| compound | space group | functional | high-frequency dielectric constant ε∞ (r2SCAN) |
|---|---|---|---|
| YZn3P3 | P63/mmc | DFT (r2SCAN) | 11.78 |
| monoclinic PbLi10Si2O10 | C2/m, monoclinic | DFT (r2SCAN) | 3.05 |
| cubic Cd3Sr3Sb4 | I-43d, cubic | DFT (r2SCAN) | 16.93 |
| rhombohedral AlScO3 | R3m, rhombohedral | DFT (r2SCAN) | 3.76 |